[DFT-r2SCAN] rhombohedral ScCoRh2Ga4 (R-3m, rhombohedral): net magnetic moment = 0.00 μB per atom
[r²SCAN+U+rVV10] trigonal TlSrMnBr6 (P-3, trigonal): net magnetic moment = 0.00 μB per atom
[DFT-r2SCAN] tetragonal LiYbNb2O6F (I-4m2, tetragonal): net magnetic moment = 0.03 μB per atom
[DFT-r2SCAN] rhombohedral Zr3Pd2Zn7 (R-3m, rhombohedral): net magnetic moment = 0.22 μB per atom
[r²SCAN+U] tetragonal K2BaPu2O7 (I4/mmm, tetragonal): net magnetic moment = 0.00 μB per atom
[DFT-r2SCAN] tetragonal Sc6AlSn (P4/mmm, tetragonal): net magnetic moment = 0.55 μB per atom
[r²SCAN+U] monoclinic RbMnHP3O10 (C2/c, monoclinic): net magnetic moment = 0.25 μB per atom
[r²SCAN+rVV10] FeC6H2O4N2·2H2O (P-1): net magnetic moment = 0.00 μB per atom
[r²SCAN+U+rVV10] tetragonal Ag5MnCl8 (I-4, tetragonal): net magnetic moment = 0.35 μB per atom
[DFT-r2SCAN] Y15Si9C (P63mc): net magnetic moment = 0.03 μB per atom
[DFT-r2SCAN] orthorhombic W5MnIr6 (Immm, orthorhombic): net magnetic moment = 0.00 μB per atom
[DFT-r2SCAN] tetragonal PuMn2Si2 (I4/mmm, tetragonal): net magnetic moment = 0.00 μB per atom
[DFT-r2SCAN] monoclinic TaVCo2Sn2 (Pm, monoclinic): net magnetic moment = 0.00 μB per atom
[r²SCAN+U] monoclinic Ca2TaVO6 (P2_1/c, monoclinic): net magnetic moment = 0.00 μB per atom
[r²SCAN+U] monoclinic CsFe2F6 (C2/m, monoclinic): net magnetic moment = 0.00 μB per atom
[r²SCAN+U+rVV10] orthorhombic FeI2Cl2 (Cmmm, orthorhombic): net magnetic moment = 0.00 μB per atom
[r²SCAN+U] MgCr2(PO4)2 (P-1): net magnetic moment = 0.00 μB per atom
[r²SCAN+rVV10] trigonal Cs3Cu2CdCl9 (P-3m1, trigonal): net magnetic moment = 0.00 μB per atom
[r²SCAN+U] orthorhombic MnAl2WO8 (Cmmm, orthorhombic): net magnetic moment = 0.00 μB per atom
[DFT-r2SCAN] tetragonal Ti2VNi2Al5 (P4/mbm, tetragonal): net magnetic moment = 0.00 μB per atom
[r²SCAN+rVV10] monoclinic Fr8I3Br4 (C2/m, monoclinic): net magnetic moment = 0.07 μB per atom
[DFT-r2SCAN] tetragonal FePd2Au (P4/mmm, tetragonal): net magnetic moment = 0.00 μB per atom
[r²SCAN+U] Zn2CoTeO6 (C2/c): net magnetic moment = 0.00 μB per atom
[DFT-r2SCAN] monoclinic Y6C3Te2 (C2/m, monoclinic): net magnetic moment = 0.11 μB per atom
[r²SCAN+rVV10] tetragonal PuF5 (I4/m, tetragonal): net magnetic moment = 0.00 μB per atom
[r²SCAN+U] Ba2NiPoO6 (C2/m): net magnetic moment = 0.00 μB per atom
[r²SCAN+U] triclinic Li9V5Si2O16 (P-1, triclinic): net magnetic moment = 0.00 μB per atom
[r²SCAN+rVV10] monoclinic Rb3LiU2Se6 (C2/m, monoclinic): net magnetic moment = 0.33 μB per atom
[DFT-r2SCAN] Ti6In2Ge (P-62m): net magnetic moment = 0.00 μB per atom
[DFT-r2SCAN] monoclinic NaEu2AlP3 (C2/m, monoclinic): net magnetic moment = 1.99 μB per atom
[DFT-r2SCAN] Eu2BiS4 (Pnma): net magnetic moment = 1.86 μB per atom
[r²SCAN+U] orthorhombic Cr2Mo3O12: net magnetic moment = 0.00 μB per atom